Within HSE06, F occupying the oxygen site in underdense a-InGaZnO₄ (ρ = 4.75 g cm⁻³) (at the oxygen site bound to gallium at 1.83 and 1.85 Å and to zinc at 1.90 Å before defect formation) (remark: a learned potential made the glass; not checked against measurements; one site in one model) is found to have a Fermi level, counted upwards from the conduction band minimum, at which the ion takes two electrons and parts into a neutral O vacancy and a distant ion (charge +1) of 0.46 eV.
F_O in amorphous In-Ga-Zn-O (In:Ga:Zn = 1:3:6) (O site, defect-free cell: d(O–Ga) = 1.85 Å, d(O–Zn) = 1.96, 2.05 Å, d(O–In) = 2.63 Å) was studied in DD-PBE0 (remark: a learned potential made the glass; not checked against measurements; one site in one model), where its Fermi level, counted upwards from the conduction band minimum, at which the ion takes two electrons and parts into a neutral O vacancy and a distant ion (charge +1) equals -0.06 eV.